DFT results

DFT (r2SCAN) predicts that trigonal rubidium hafnium fluoride (Rb2HfF6) (P-3m1, trigonal) has an incompressibility of 28 GPa.
DFT (r2SCAN) predicts that MgHf2Ir3 (P4/mmm) has a CIELAB lightness L* of 77, an a* value of 5, a yellowness (b*) of 8 and a colour coordinate C* (CIELAB) of 9.